| crystal | system | theory | remark | result |
|---|---|---|---|---|
| the reaction BHOC(CF3)(CHC(CF3)(O))* → BOC(CF3)(CHC(CF3)(O))* + H* on Ir(100) | - | harmonic transition-state theory on rev-vdW-DF2 | this method missed its lab check on barriers; the saddle is mainly another motion than the bond's breaking | lg(k_fwd/s⁻¹) at 200 °C 11.8; lg(k_fwd/s⁻¹) at 300 °C 11.9; lg(k_fwd/s⁻¹) at 400 °C 12.1; log10 of the backward rate constant in site⁻¹ s⁻¹ at 300 °C and unit coverages 3.7 |
| the reaction Rh(CH2CHCHCH2)(Cp)* → Rh(Cp)* + CH2CHCHCH2* on Rh(111) precovered with 7.6 CO per nm² | 1.57 nm² cell | harmonic transition-state theory on r2SCAN+rVV10//rev-vdW-DF2 | the same calculation in rev-vdW-DF2 missed its lab check on clean surfaces' barriers; an adsorbate's ring lies on the surface, and has nearly left its metal; a lower path may have been missed; DFT didn't follow the whole path; the slab's lower magnetic state isn't used; may be too fast, as any rise to the separated fragments isn't counted | lg(k_fwd/s⁻¹) at 200 °C 1.0; lg(k_fwd/s⁻¹) at 300 °C 3.0; lg(k_fwd/s⁻¹) at 400 °C 4.5 |
| *Ru(CH2CHCHCH2)(CO)3 → *Ru(CH2CHCHCH2)(CO)2 + *CO on Ru(0001) (CO precoverage 7.5 nm⁻²) | 1.59 nm² cell | harmonic transition-state theory on RPBE//rev-vdW-DF2 | the saddle has no imaginary mode on a rigid slab; may be too fast, as any rise to the separated fragments isn't counted; the reactant is unbound in this method, so this means little | lg(k_fwd/s⁻¹) at 200 °C 13.0; lg(k_fwd/s⁻¹) at 300 °C 13.1; lg(k_fwd/s⁻¹) at 400 °C 13.1 |
| surface reaction MoHF4* + H* ⟶ MoF4* + H2* on the Mo(110) slab | - | harmonic transition-state theory on r2SCAN+rVV10//rev-vdW-DF2 | the same calculation in rev-vdW-DF2 missed its lab check on barriers; only an estimate, as no saddle converged | log10 of the forward rate coefficient in s⁻¹ per surface site at 200 °C, for unit coverages of the reactants 6.5; log10 of the forward rate coefficient in s⁻¹ per surface site at 300 °C, for unit coverages of the reactants 7.6; log10 of the forward rate coefficient in s⁻¹ per surface site at 400 °C, for unit coverages of the reactants 8.4; log10 of the backward rate constant in site⁻¹ s⁻¹ at 300 °C and unit coverages 11.4 |